Computed values

crystal; symmetry; case; theory; remark; result
Zr6FeCo5; Cmmm; (010) face, slab thickness = 6.7 Å; PET-OMat-S (machine-learned potential); -; specific surface energy 1.50 J m⁻²
ZrWO4; I41/amd; neutral neon interstitial (Ne_i), calculated in a cell of 24 atoms; r2SCAN; -; D(E) averaged from about 0.4 eV below to about 0.4 eV above E_F 0.613 states/eV per atom
InGeS3; -; sheet; PBEsol; -; valence band maximum below the vacuum level 6.33 eV
B8 aluminium arsenide; -; selenium atom occupying an aluminum lattice site (Se_Al), 1 out of 18; r²SCAN+D3(BJ); -; D(E) averaged from about 0.4 eV below to about 0.4 eV above E_F 0.185 states/eV per atom
InAsP2Se6; P21; -; PBEsol; -; directional harmonic mean hole mass ⟨1/m_h*⟩⁻¹ 0.412 m₀
CrMnO2F2; Cmmm; -; BEEF-vdW; -; total magnetic moment per atom 1.17 μ_B/atom
MgZn6O7; R3m; neutral zinc vacancy (V_Zn) (site 1 of 6), 42-atom supercell, referenced to the pure elements; r²SCAN+D3(BJ); doubtful: it includes the strain energy of another functional's geometry; defect formation enthalpy ΔH_f 6.17 eV
Rb2P2MnS6; P21/c; -; HSE06; -; min. internuclear distance 2.015 Å
ordered Ba0.5Ca0.5O; Pnma; (010) face, slab thickness = 3.7 Å; MACE-MPA-0 (machine-learned potential); -; specific surface energy 0.43 J m⁻²
V4Mo4Cr; I4/mmm; (110) face, slab thickness = 12.8 Å; PBEsol; -; specific surface energy 2.87 J m⁻²
Zr2Sn; -; (100) film, about 8 Å thick, with Ge for the outermost Sn; HSE06; -; D(E) averaged from about 0.2 eV below to about 0.2 eV above E_F 0.908 states/eV per atom
ordered Ta0.25Nb0.75W; Pmmm; molybdenum atom occupying a tungsten lattice site (Mo_W) (next to 8 Nb), 6.25% Mo-doped; PBEsol; -; D(E) averaged from about 0.4 eV below to about 0.4 eV above E_F 0.728 states/eV per atom
HPbSeBr; C2/m; neutral antisite selenium on the lead sublattice (Se_Pb), calculated in a cell of 24 atoms; rVV10; -; "computed largest eigenvalue gap in the neighborhood of the Fermi level 1.342 eV; computed HOMO-LUMO energy gap ΔE_HL 1.342 eV"
Ta2NbWSe8; Pmm2; nitrogen atom occupying a selenium lattice site (N_Se) (next to 1 Ta and 2 W), 1 out of 16; r²SCAN+rVV10; -; substitution energy 1.03 eV
Cd3Zn4S3Te4; R3m; bismuth atom occupying a tellurium lattice site (Bi_Te) (next to 1 Cd and 3 Zn), 1 out of 12; WC; doubtful; "M_tot per cell 0.062 Bohr magnetons; max. atomic spin moment m_s 0.011 Bohr magnetons"
ScIn6GaN8; C2/m; neutral antisite gallium on the indium sublattice (Ga_In) (site 2 of 3), calculated in a cell of 32 atoms; HSE06; doubtful: the cells may differ in a second way, such as a distortion that only some of them made, so their differences needn't come from the stated change; "computed largest eigenvalue gap in the neighborhood of the Fermi level 1.459 eV; computed HOMO-LUMO energy gap ΔE_HL 1.459 eV"
B-ditantalum pentoxide; -; -; r2SCAN; -; average distance from Ta to its 6 nearest neighbors 2.004 Å
Zr4BTe4; C2/m; (010) face, slab thickness = 7.5 Å; r2SCAN; -; computed band-gap energy 0.00 eV
PuZn2; Fd-3m; -; LDA; -; total magnetic moment per atom 1.79 μ_B/atom
RbSr2BiO5; Immm; sulfur atom occupying an oxygen lattice site (S_O) (6-fold site), 1 out of 20; HISS; -; "computed largest eigenvalue gap in the neighborhood of the Fermi level 3.148 eV; computed HOMO-LUMO energy gap ΔE_HL 3.148 eV"
ScZnIn2; Cmcm; -; HISS; -; D(E) averaged from about 0.4 eV below to about 0.4 eV above E_F 0.313 states/eV per atom
CsOsNO3; Pnma; (010) face, slab thickness = 3.6 Å; HISS+SOC; -; computed lowest direct band-gap energy E_dir 5.212 eV
CrAl; Fd-3m; -; PBEsol+DMFT; -; "maximum PM-phase persistent d-shell moment 0.297 Bohr magnetons; max. d-shell μ_inst 2.104 Bohr magnetons"
HfV2SnS8; Pm; ultrathin sheet, 1-layer; HSE06+D3(BJ); -; total magnetic moment per atom 0.17 μ_B/atom